1. amorphous HfO2 with 6.7 OH per nm², reaction O-H* + HfCp(OMe)3 → O-Hf(OMe)3* + CpH (HfCp(OMe)3 = (cyclopentadienyl)trimethoxohafnium), 1.19 nm² cell, gas at 10 Pa: transition-state theory on rev-vdW-DF2//r2SCAN+rVV10 (remark: this method missed its lab check on sticking probabilities; one patch of a glass that a learned potential made; with estimated vibrations) log10(net TOF / s⁻¹) at 150 °C, without competing reactions 2.8, log10(net TOF / s⁻¹) at 250 °C, without competing reactions 4.0, log10(net TOF / s⁻¹) at 350 °C, without competing reactions 3.0, log10(net TOF / s⁻¹) at 450 °C, without competing reactions 1.6